{"formula": "AlIn₃Sb₂As₂", "sg": "Amm2", "xc": "r²SCAN", "energy of mixing from In3AlSb4 and In3AlAs4 in the Amm2 structure [meV/atom]": 29.52}